gaseous CHFClI, name: chlorofluoroiodomethane by ωB97X-D3(BJ) → Hirshfeld charge on the C atom 0.03 e, Hirshfeld charge on the H atom 0.07 e, Hirshfeld charge on the F atom -0.08 e, Hirshfeld charge on the Cl atom -0.03 e, Hirshfeld charge on the I atom 0.01 e
gaseous CHFCl⁻, singlet, anion of: chlorofluoromethyl radical by ωB97X-D3(BJ) → Hirshfeld charge on the C atom -0.35 e, Hirshfeld charge on the H atom -0.04 e, Hirshfeld charge on the F atom -0.23 e, Hirshfeld charge on the Cl atom -0.38 e
gaseous CHBr, name: bromomethylene by ωB97X-D3(BJ) (remark: a ground state's spin is unsure) → Hirshfeld charge on the C atom -0.10 e, Hirshfeld charge on the H atom 0.05 e, Hirshfeld charge on the Br atom 0.05 e
gaseous CF2⁺, doublet, cation of: difluorocarbene by ωB97X-D3(BJ) → Hirshfeld charge on the C atom 0.60 e, Hirshfeld charge on each F atom 0.20 e, Hirshfeld spin population on the C atom 0.74, Hirshfeld spin population on each F atom 0.13
gaseous CClI2, name: chlorodiiodomethyl radical by ωB97X-D3(BJ) → Hirshfeld charge on the C atom -0.13 e, Hirshfeld charge on the Cl atom 0.01 e, Hirshfeld charge on each I atom 0.06 e, Hirshfeld spin population on the C atom 0.61, Hirshfeld spin population on the Cl atom 0.15, Hirshfeld spin population on each I atom 0.12
gaseous CF2Cl2⁺, doublet, cation of: dichlorodifluoromethane by ωB97X-D3(BJ) → Hirshfeld charge on the C atom 0.25 e, Hirshfeld charge on each F atom 0.03 e, Hirshfeld charge on each Cl atom 0.35 e, Hirshfeld spin population on the C atom 0.02, Hirshfeld spin population on each F atom 0.00, Hirshfeld spin population on each Cl atom 0.50
gaseous CFCl3, name: trichlorofluoromethane by ωB97X-D3(BJ) → Hirshfeld charge on the C atom 0.10 e, Hirshfeld charge on the F atom -0.07 e, Hirshfeld charge on each Cl atom -0.01 e